Calculated properties

| Formula | Case | Method | Remark | Result |
|---|---|---|---|---|
| wurtzite AlN with La on 33.3% of the cation sites | (0001) film at +1% biaxial strain, one quasi-random Al32La16N48 cell | DFT-r2SCAN | the same calculation in HSE06 missed its lab check | calculated band-gap energy (counting any defect levels) 2.13 eV |
| amorphous SiO2 with 4.1 OH/nm² | full inhibitor layer of (diethylamino)trimethylsilane (bound by SiMe3(NEt2) + H* → SiC3H9* + C4H11N), 1.45 nm² surface unit cell, packing density 2.8 molecules/nm² | optB88-vdW//r2SCAN+rVV10 | r2SCAN+rVV10 missed its lab check on layers' densities and losses; one patch of a glass that a learned potential made; the slab has a lower form | average ΔE of reaction per molecule -1.01 eV; re-adsorption reaction energy of the least strongly bound molecule -0.76 eV |
| coherent rutile TiO2/ZrO2 multilayer with periodic (100) stacking | period of 2 + 2 cation planes, relaxed to zero stress, Pc symmetry, axes referred to ideal rutile | r2SCAN+rVV10 | this method missed its lab check; the cell is polar, so this may be a frozen ferroelectric's response; undoped rutile TiO2 comes out much too soft | frequency of the a-polarised soft phonon 183 cm-1; ω_soft (E ∥ b) 165 cm-1; polar soft-mode frequency ω_SM along c 244 cm-1; Δε_soft/ε_ion along a 0.25; fraction of the b-axis ionic permittivity due to the soft mode 0.15; soft-mode dielectric strength normalised to the sum over all polar phonons (E ∥ c) 0.21 |
| Si(100)-(2×1) surface with every surface dimer terminated by one H per atom | etch step (*Si)SiF3 + HF(g) + HF(g) → *SiH + HF(g) + SiF4(g) (HF breaking the last Si-Si back bond, with a second HF as the proton's relay; once the site has reacted with 2 HF), 1.18 nm² surface cell | HSE06-D3(BJ)//r2SCAN+rVV10 | not checked against measurements | initial-state coadsorption energy E_coads for both molecules (negative values indicate binding) -0.62 eV; reaction energy from the separated reactants to the separated products -1.29 eV; energy of the adsorbed product state with respect to the separated reactants -1.77 eV; ΔE_des for both gaseous products 0.49 eV |
| single Cu adatom on one layer of pseudomorphic Ta on W(110) | - | r2SCAN+rVV10 | not checked against measurements; the added element's arrangement is assumed | adatom migration barrier for hopping in the most favourable direction 0.287 eV |
| reaction Rh(MeCp)(chd)* + O* → Rh(cyclo[CH2CHCHCHCHCH])(MeCp)* + OH* on Rh(211) | chd: 1,3-cyclohexadiene | harmonic transition-state theory on optB88-vdW//rev-vdW-DF2 | the same calculation in rev-vdW-DF2 missed its lab check on barriers; a bond is so stretched that an adsorbate may be little more than its pieces | log10 k_b (s⁻¹ per site, unit coverages) at 300 °C -14.3 |
| aluminum nitride | point defect Ge_N, charge +1, spin 1, about Cs symmetry, nucleus: Al with 3 N at 1.86 to 1.88 Å and 1 Ge at 2.28 Å, 2.28 Å from the atom with the most spin | DFT-HSE06 | the isotropic part lacks core polarization | a_iso(²⁷Al) 0.23 MHz; ²⁷Al anisotropic hyperfine constant b (A∥ = a + 2b) 3.12 MHz |
| gas-phase reaction ZnH(NEtMe) → Zn(NEtMe) + H | - | a collision-limit estimate on r2SCAN-D4//PBE0-D3(BJ) | not checked against measurements | upper limit of log10 k∞ (k∞ in s⁻¹) at 200 °C -19.9; upper limit of log10 k∞ (k∞ in s⁻¹) at 300 °C -13.5; upper limit of log10 k∞ (k∞ in s⁻¹) at 400 °C -9.0 |